DFT results

formula	symmetry	method	magnetic moment per atom [μ_B/atom]
magnesium molybdenum oxide MgMo2O4	No. 227	r2SCANh	0.00